{"formula": "Al7Cu2Co5", "sg": "Cmmm, No. 65", "xc": "DFT-PBEsol", "ΔEf [eV/atom]": -0.5}
{"formula": "GaAuSe2", "sg": "P42/m, No. 84", "xc": "PET-OMat-S (machine-learned potential)", "ΔEf [eV/atom]": -0.4}